formula & space group & system & method & remark & substitution energy [eV] \\
\hline
Bi3Se4 & R-3m & Ca substituting for Bi (site 2 of 2), 1 in 12 & SevenNet-l3i5 (machine-learned potential) & doubtful: it includes the strain energy of another functional's geometry & -3.42 \\
Sn$_3$Pd$_2$RuMg$_3$ & P-62m, hexagonal & Ge$_{\mathrm{Sn}}$, 1 in 9 & TM & doubtful: it includes the strain energy of another functional's geometry & 0.13 \\
Pd$_3$YMg$_2$ & P4/mmm, tetragonal & Ca$_{\mathrm{Y}}$, 1 in 4 & PBEsol & - & 0.47 \\
SnInSb & P3m1, trigonal & Zn$_{\mathrm{In}}$, 1 in 9 & PET-MAD-S 1.6 (machine-learned potential) & - & 0.57 \\
Sr$_5$Ge$_3$ & I4/mcm, tetragonal & Sb$_{\mathrm{Ge}}$ (9-fold site), 1 in 12 & MACE-MPA-0 (machine-learned potential) & - & -0.65 \\
Al$_5$RuSc & P4/mmm, tetragonal & Pt$_{\mathrm{Ru}}$, 1 in 4 & LDA & doubtful: it includes the strain energy of another functional's geometry & -1.01 \\
ordered Ca$_2$AgIn$_{0.5}$Ga$_{0.5}$ & R-3m, rhombohedral & Si$_{\mathrm{Ga}}$, 1 in 4 & SevenNet-l3i5 (machine-learned potential) & - & 0.05 \\
m-HfO$_2$ & - & Ce$_{\mathrm{Hf}}$, 1 in 8 & PBEsol & doubtful: two programs disagree under PBEsol & 1.02 \\
ordered CsCl$_{0.75}$Br$_{0.25}$ & Cmmm, orthorhombic & I$_{\mathrm{Cl}}$ (site 2 of 2), 1 in 12 & WC & doubtful: it includes the strain energy of another functional's geometry & 0.83 \\
SnPd$_7$ & Fm-3m, cubic & Sb$_{\mathrm{Sn}}$, 1 in 4 & LAK & doubtful: it includes the strain energy of another functional's geometry & 0.16 \\
VCo3 & Pm-3m & Re substituting for V, 1 in 8 & PET-OMat-S (machine-learned potential) & - & 0.82 \\
TaHfN & P4/nmm, tetragonal & Bi$_{\mathrm{Ta}}$, 1 in 8 & r2SCAN & - & 3.25 \\
ZnBe$_3$Te$_4$ & P-43m, cubic & Au$_{\mathrm{Be}}$, 1 in 12 & SOGGA & doubtful: it includes the strain energy of another functional's geometry & 1.14 \\
Y3RhSi3 & P-1 & Pt substituting for Rh, 1 in 4 & r2SCAN+SOC & doubtful: it includes the strain energy of another functional's geometry & -0.27 \\
ScLiI$_4$ & C2/m, monoclinic & Se$_{\mathrm{I}}$ (next to 1 Li and 2 Sc), 1 in 24 & r2SCAN+D3(BJ)-ATM & - & 1.74 \\
Al$_4$Au$_3$MgSr$_2$ & C222, orthorhombic & Pb$_{\mathrm{Al}}$ (site 1 of 3), 1 in 12 & PET-OMAD-S (machine-learned potential) & - & 0.95 \\
tetragonal spinel Rh$_2$CuO$_4$ & - & Se$_{\mathrm{O}}$, 1 in 16 & BEEF-vdW & doubtful: it includes the strain energy of another functional's geometry & 1.87 \\
Mo$_3$S$_4$ & R-3, rhombohedral & I$_{\mathrm{S}}$ (4-fold site), 1 in 16 & PBEsol & doubtful: the cell isn't fully relaxed & 0.95 \\
AlCuNiCo & F-43m, cubic & Sn$_{\mathrm{Al}}$, 1 in 8 & PET-MAD-S 1.6 (machine-learned potential) & - & 1.28 \\
stannite-type SnCdCu$_2$Se$_4$ & - & vanadium-on-copper substitution, 1 in 8 & HSE06 & doubtful: it includes the strain energy of another functional's geometry & 0.29 \\
ordered Hg$_{0.25}$Zn$_{0.75}$Te & R3m, rhombohedral & Bi$_{\mathrm{Te}}$ (site 4 of 4), 1 in 16 & r2SCAN & - & 1.92 \\
luzonite (Cu$_3$AsS$_4$) & - & Cd$_{\mathrm{As}}$, 1 in 4 & TM & doubtful: it includes the strain energy of another functional's geometry & -0.06 \\
Al$_3$W & Pmm2, orthorhombic & Mn$_{\mathrm{W}}$, 1 in 8 & r2SCAN & - & -0.14 \\
CuCd2GaTe4 & I-42m & Al substituting for Cd, 1 in 8 & r2SCAN+SOC & doubtful: it includes the strain energy of another functional's geometry & 0.82 \\
Al$_4$MgCa & F-43m, cubic & Y$_{\mathrm{Ca}}$, 1 in 8 & PET-OMat-S (machine-learned potential) & - & -0.60 \\
A15 AlMo$_3$ & Pm-3n, cubic & Sc$_{\mathrm{Al}}$, 1 in 8 & LDA & doubtful: it includes the strain energy of another functional's geometry & 1.65 \\
Al$_2$SrTe$_4$ & Cccm, orthorhombic & Sn$_{\mathrm{Al}}$, 1 in 8 & PET-MAD-S 1.6+D3(BJ) (machine-learned potential) & - & 1.39 \\
SnInAg$_5$ & C2/c, monoclinic & Al$_{\mathrm{In}}$, 1 in 4 & r2SCAN & - & 0.05 \\
1T-TiSe2 & P-3m1 & Si substituting for Ti, 1 in 9 & SOGGA & doubtful: it includes the strain energy of another functional's geometry & 2.64 \\
PdSO$_4$ & C2/c, monoclinic & P$_{\mathrm{O}}$ (site 2 of 2), 1 in 32 & HSE06 & doubtful: it includes the strain energy of another functional's geometry & 3.35 \\
HgLiCsSe$_2$ & Cmme, orthorhombic & In$_{\mathrm{Hg}}$, 1 in 6 & PET-OMat-S (machine-learned potential) & - & 0.08 \\
Rh$_3$W & P6$_3$/mmc, hexagonal & Nb$_{\mathrm{Rh}}$, 1 in 18 & PBEsol & - & 0.53 \\